At the r2SCAN+rVV10 level, a neutral Nb interstitial in hexagonal NbMoSe4 (niobium molybdenum selenide) in P-6m2 (24-atom cell) (remark: doubtful) shows an electronic density of states near the Fermi level (within about 0.4 eV) of 0.311 states/eV per atom.
At the rev-vdW-DF2 level, Bi substituting for Si (site 5 of 5) in Si5C3Ge2 in Cm (1 in 15) shows an electronic density of states near the Fermi level (within about 0.4 eV) of 0.149 states/eV per atom.